{"formula": "periclase (magnesium oxide)", "case": "oxygen divacancy (VO–VO), charge +1, spin 1/2, about D2h symmetry, nucleus: Mg with 5 O at 2.03 to 2.10 Å, with the most spin, mean of 4 alike", "xc": "r2SCAN on HSE06 geometries", "remark": "the isotropic part lacks core polarization", "A_iso(²⁵Mg) [MHz]": -11.1, "dipolar hyperfine constant b(²⁵Mg) with A∥ = a + 2b [MHz]": -1.36}